First-principles data

We ran DFT-PBEsol on Sr2TiSnO6 (P4/mmm) and found that its theoretical bandgap is 2.6 eV.

We ran GLLB-SC on wurtzite zinc sulphide ((0001) biaxial strain, ε = -1%) and found that its theoretical bandgap is 3.7 eV. Experiment gives unstrained ZnS (2H, P63mc) a band gap of 3.91 eV (2 K, gap at Gamma).